First-principles data

Formula & Case & Theory & Remark & Average Bader charge on the cations of cation plane 1, counting inwards from the surface (mean of the two sides) [e] & Average Bader charge on the cations of cation plane 2, counting inwards from the surface (mean of the two sides) [e] \\
\hline
unsupported 4-cation-layer ZrO$_{2}$ (010) slab cleaved from the antipolar Pbca phase & 10.1 x 5.3 x 5.1 Å reference cell for hkl, uncovered surfaces & r2SCAN+rVV10 & not checked against measurements & 2.59 & 2.68 \\